crystal	space group	functional	result
GdMgZn2	Fm-3m	DFT (r2SCAN)	minimum Gd–Zn interatomic distance 2.96 Å; minimum Mg–Zn interatomic distance 2.96 Å
CsRb2Mg2Cl7	I4/mmm	DFT (r2SCAN)	bandgap (r2SCAN, SOC not included) 5.51 eV